Simulation summary

| Crystal | Space group | Theory | Remark | Relative energy E_rel vs. the P63mc (form 1) polymorph [meV per atom] |
|---|---|---|---|---|
| ZnSe | P63/mmc, #194 | HSE06 | doubtful: it includes the strain energy of another functional's geometry | 332.0 |